- MgCdSe2 [No. 115], Sb_{Se}, 1 in 16: PBEsol M_tot per cell 1 Bohr magnetons, largest atomic spin magnetic moment 0.254 Bohr magnetons
- Li4RuH6 [No. 167], neutral V_{Li} (8-fold site), 44-atom cell: PBEsol M_tot per cell 1 Bohr magnetons, largest atomic spin magnetic moment 0.234 Bohr magnetons
- CsBC2F8 [P21/m], O substituting for F (site 2 of 5), 1 in 16: r²SCAN M_tot per cell 1 Bohr magnetons, largest atomic spin magnetic moment 0.319 Bohr magnetons
- Al2BAs3 [I-4m2], Si substituting for B, 1 in 5: HSE06 (remark: doubtful) M_tot per cell 0.250 Bohr magnetons, largest atomic spin magnetic moment 0.024 Bohr magnetons
- PdSe6Br2 [No. 2], S_{Br}, 1 in 6: r2SCAN+D3(BJ) M_tot per cell 1 Bohr magnetons, largest atomic spin magnetic moment 0.283 Bohr magnetons
- LuVO4 [C2/c], Re substituting for Lu, 1 in 4: PBEsol M_tot per cell 2 Bohr magnetons
- In6NP5 [No. 156], Si_{N}, 1 in 4: HSE06 (remark: doubtful) M_tot per cell 1 Bohr magnetons
- chalcopyrite silver indium sulfide [No. 122], Rh_{Ag}, 12.5% Rh: r²SCAN M_tot per cell 2.074 Bohr magnetons, largest atomic spin magnetic moment 1.352 Bohr magnetons
- cubic calcium metasilicate perovskite, Au_{Ca}, 1 in 8: TPSS M_tot per cell 0.999 Bohr magnetons, largest atomic spin magnetic moment 0.352 Bohr magnetons
- Y4Al2O9 (YAM) [No. 14], neutral V_{Y} (site 4 of 4), 60-atom cell: WC M_tot per cell 3 Bohr magnetons, largest atomic spin magnetic moment 0.575 Bohr magnetons
- SnGe5 [No. 186], P_{Ge} (site 4 of 5), 1 in 40: LDA (remark: doubtful) M_tot per cell 0.000 Bohr magnetons, largest atomic spin magnetic moment 0.000 Bohr magnetons
- K4Ru2OCl10 (potassium μ-oxo-bis(pentachlororuthenate(IV))) [No. 139], Se_{Cl} (1-fold site), 1 in 20: r²SCAN M_tot per cell 1 Bohr magnetons, largest atomic spin magnetic moment 0.890 Bohr magnetons
- Rb2YScSe4 [No. 10], Hf_{Sc}, 1 in 4: PBEsol (remark: doubtful) M_tot per cell 0.093 Bohr magnetons, largest atomic spin magnetic moment 0.013 Bohr magnetons
- Rb2OsO2F4 [C2/m], N substituting for O, 1 in 8: r²SCAN M_tot per cell 1 Bohr magnetons, largest atomic spin magnetic moment 0.531 Bohr magnetons
- MgZn7O8 [No. 8], neutral V_{Zn} (site 1 of 5), 32-atom cell: BLYP M_tot per cell 1.918 Bohr magnetons, largest atomic spin magnetic moment 0.400 Bohr magnetons
- L12 FePd3 [No. 221], Pb_{Fe}, 1 in 8: HSE06 (remark: doubtful) M_tot per cell 32.4 Bohr magnetons